DFT results

ordered NbAs0.125P0.875 in No. 38, neutral Nb vacancy (site 4 of 6), supercell of 32 atoms / DFT-r2SCAN / density of states within about 0.4 eV of the Fermi level: 0.402 states/eV per atom
Sb3TeSe in P2/m / DFT-PBEsol / formation energy: -0.08 eV/atom
Al4GaB5P8As2 in Cm / MACE-MPA-0 (machine-learned potential) / shear modulus (Hill average): 36.84 GPa / Young's modulus (Hill average): 97.54 GPa / highest zone-centre vibration of the computed cell: 500.2 cm⁻¹ / energy of mixing from Al2Ga3P4As and Al2B3P4As in the R3m structure: 67.90 meV/atom / Poisson's ratio (Hill average): 0.324 / Vickers hardness (empirical estimate): 5.563 GPa
Cu7YO12 in No. 204, neutral O self-interstitial, supercell of 40 atoms / SOGGA11 / density of states within about 0.4 eV of the Fermi level: 0.410 states/eV per atom
(110)-oriented Zn2ZrMg surface in No. 225, 16.1 Å thick layer / DFT-PBEsol / surface energy: 1.34 J/m2
(001)-oriented HfMgSb surface in No. 129, 7.3 Å thick layer / DFT-HSE06 / work function: 3.91 eV
calcium metavanadate in No. 12, Cr replacing vanadium, site fraction 1/6 / GW (G₀W₀@r2SCAN) / computed gap between filled and empty levels: 3.028 eV
CaCo2B2N in I4/mmm / r2SCAN+rVV10 / formation energy: -0.63 eV/atom
CoPt2Ni2 in I4mm, Au substituting for Pt (next to 4 Co, 4 Ni and 4 Pt), 1 in 10 / DFT-r2SCAN / substitution energy: 0.68 eV
CuNiYLa in No. 38, neutral Y vacancy, pure-element reservoirs, 24-atom supercell / DFT-PBEsol / formation energy: 2.49 eV
gallium antimonide in No. 166, neutral antisite Ga on the Sb sublattice, in the gallium-rich limit, using a cell of 28 atoms / DFT-HSE06 (remark: doubtful: it includes the strain energy of another functional's geometry) / formation energy: 0.97 eV
Al4Pt2WTi in No. 25 / DFT-r2SCAN / lattice constant a: 3.863 Å / lattice constant b: 4.017 Å / lattice constant c: 7.812 Å
Al5Cu4Ni in No. 123 / PET-OMat-S (machine-learned potential) / volume: 12.9 Å³/atom
Hf6Zn5CoN2 in Ima2, middle pair / DFT-r2SCAN / interaction energy of the pair (negative for attraction): -0.115 eV
Al3Cu4W, (110) surface slab, thickness ~8 Å, Pt replacing the outermost Al atoms / optB86b-vdW / density of states within about 0.2 eV of the Fermi level: 0.481 states/eV per atom
(110)-oriented NbTa3C surface in No. 12, 12.5 Å thick layer / r2SCAN+SOC (remark: doubtful: it includes the strain energy of another functional's geometry) / surface energy: 3.27 J/m2
TaHfN2 in No. 164 / DFT-r2SCAN / density of states within about 0.2 eV of the Fermi level: 0.394 states/eV per atom / mean Fermi velocity: 5.029 10⁵ m/s
(001)-oriented Cr2CoTe4 surface in No. 12, 11.6 Å thick layer / DFT (LDA) / work function: 4.78 eV
Sn6SiO8 in No. 119, Ga replacing Sn, site fraction 1/12 / AM05 / net spin moment of the cell: 0.996 μB / largest spin moment on one atom: 0.312 μB
ordered Mg3Si1.5Ge0.5 in No. 38 / PET-OMAD-S (machine-learned potential) / bulk modulus: 57 GPa
MoNbS2Se2 in No. 6, As replacing Se (site 4 of 4), site fraction 1/8 / rVV10 / substitution energy: 1.50 eV
Sn3CuBa2 in No. 69, neutral Cu vacancy, pure-element reservoirs, 24-atom supercell / optB88-vdW (remark: doubtful: it includes the strain energy of another functional's geometry) / formation energy: 0.15 eV
(010)-oriented dicalcium silicate surface in No. 15, 11.0 Å thick layer / DFT-PBEsol / ionization potential: 6.48 eV
Ta5RhPt4 in P4/mmm, (101) surface, 5.5 Å film / DFT-r2SCAN / mean distance to the nearest neighbour: 2.664 Å / distance between the film's outermost nuclei: 4.697 Å / shortest distance between two atoms: 2.522 Å